CrSiTe3 (R-3), two-dimensional structure, layer number N = 1 by r2SCAN+D3(BJ) -> electron affinity 4.4 eV
CdHg2Zn2Te5 (I-4m2), (100) surface, 8.9 Å film by r²SCAN -> electron affinity 4.0 eV
Rb2MgCdF6 (Fm-3m), (110) surface, 6.0 Å film by HSE12s -> electron affinity 2.9 eV
MgSn2As2, (11-20)-oriented film, ~8 Å thick, indexed on the ordered crystal's axes, outermost Sn replaced by Zn by HSE06 -> electron affinity 4.6 eV
Li2HCl (R-3m), (11-20) slab, 15.0 Å thick film by LDA -> electron affinity 2.1 eV
CsLiCdTe2 (I-4m2), (100) slab, 11.5 Å thick film by mBEEF -> electron affinity 3.0 eV
Ba2OsH6 (Fm-3m), (111) slab, 18.4 Å thick film by N12-SX -> electron affinity 1.1 eV
Sn2TeS6 (P-31m), sheet, 1 layer by HSE12s -> electron affinity 4.8 eV
MgCdZnSe3 (P3m1), (11-20) slab, 8.3 Å thick film by LDA -> electron affinity 4.3 eV
SnGe2Si2 (C2/m), (001) slab, d_slab = 11.0 Å, hydrogen termination by HSE03 -> electron affinity 3.5 eV
SnFBr (P21/m), sheet, 3 layers by HSEsol -> electron affinity 2.0 eV
MgPb4Se5 (C2/m), (010) slab, 8.4 Å thick film by r²SCAN -> electron affinity 3.3 eV
Pt3TeSe5 (R3), two-dimensional structure, layer number N = 1 by rVV10 (remark: doubtful) -> electron affinity 4.7 eV
KCuO2 (Cmcm), (100) slab, 11.2 Å thick film by r2SCAN+D3(BJ)-ATM -> electron affinity 3.4 eV
ZnO (I4/m), (110) slab, 11.6 Å thick film by HSE06 -> electron affinity 3.7 eV; vs observed: ZnO (P63mc): electron affinity = 4.35 eV (approximate)
MgCdTe2 (Pmn2_1), (100) slab, 11.4 Å thick film by vdW-DF-cx -> electron affinity 3.7 eV
Pt3PdSe8 (R-3m), two-dimensional structure, N = 2 layers by TM -> electron affinity 5.0 eV
Rb2NiH4 (I4/mmm), (100) surface, 11.7 Å film by PBEsol -> electron affinity 2.0 eV
Cd4HgS4Se (Imm2), (010) slab, 6.3 Å thick film by PBEsol+D3(BJ) -> electron affinity 3.9 eV
MgGeO3 (P2_1/m), two-dimensional structure, layer number N = 1 by mTASK -> electron affinity 2.0 eV
CsLiCl2 (P4/nmm), (100) surface, 12.1 Å film by MS2 -> electron affinity 1.0 eV
Rb2CuCl2Br2 (Cmce), (001) slab, 3.6 Å thick film by r²SCAN -> electron affinity 4.8 eV
Sb2SeTe2, two-dimensional structure by HISS -> electron affinity 4.6 eV
CaO4Cl2, two-dimensional structure by r²SCAN -> electron affinity 1.6 eV
CsKNa2Te2 (P-3m1), (10-10) surface, 13.9 Å film by HSE06 -> electron affinity 2.5 eV
BaAgBiS3 (P2_1/m), (010) slab, 8.2 Å thick film by r2SCAN+D3(BJ)-ATM -> electron affinity 3.0 eV
Cd4ZnS4Se (Imm2), (010) slab, 4.1 Å thick film by PBEsol -> electron affinity 3.8 eV
LiMgInO3 (Imm2), (010) slab, 8.6 Å thick film by HSEsol -> electron affinity 2.6 eV
Cs2CuAuCl2Br4 (I4/mmm), (100) slab, 3.7 Å thick film by HSEsol -> electron affinity 4.8 eV
SbS2, two-dimensional structure by HSE06 (remark: doubtful: the cell's symmetry or starting geometry may have kept it from a lower structure) -> electron affinity 3.1 eV
CuAlSTe (Cc), (010) slab, 4.0 Å thick film by HSE06 -> electron affinity 2.9 eV
NaYTl2Cl6 (R-3), (11-20) slab, 11.3 Å thick film by TM -> electron affinity 3.1 eV